Computed values

HfN (Fm-3m), scandium impurity atoms dissolved, rich limits set by the pure elements or spontaneous vacancies, ignoring other compounds
functional: RPBE on r2SCAN geometries
remark: the same calculation in r2SCAN missed its lab check
equilibrium activation energy Q for diffusion via Hf vacancies in the Hf-rich limit, measured from its lowest-energy site: 5.13 eV
Q (V_Hf mechanism, equilibrium, N-rich, from the most stable site): 4.36 eV